r2SCAN+rVV10 gives the reaction Cu(CO)2* + I* → Cu vacancy + CuI(CO)2(g) at a top Cu atom (originally bonded to 3 I) on CuI(110) (1.52 nm² cell) (remark: not checked against measurements; a state may be metastable; includes a rearrangement of the surface; the vacancy's form may be peculiar to r2SCAN+rVV10) a desorption energy (E_des) of the etch product of 2.33 eV.